Calculated properties

[r2SCAN meta-GGA] RbSm₂CuSe₄ in No. 63: density = 5.77 g/cm³, energy above competing phases = -25 meV/atom
[B3LYP] Ba₇MgTa₁₆O₄₈ in No. 8: density = 6.72 g/cm³, energy above competing phases = 21 meV/atom
[r2SCAN+rVV10] CaAl₂Br₈ in No. 12: density = 3.36 g/cm³, energy above competing phases = -6 meV/atom, cohesive energy = 3.49 eV/atom
[r2SCAN meta-GGA] ScSe₂ in No. 12: density = 4.59 g/cm³, energy above competing phases = 58 meV/atom, cohesive energy = 4.61 eV/atom